DFT results

formula  space group  method  a [Å]  lattice constant c [Å]  density ρ [g/cc]  nearest-neighbor distance averaged over all atoms [Å]
CGeSi2  P3m1  PBEsol  3.438  11.84  3.860  2.062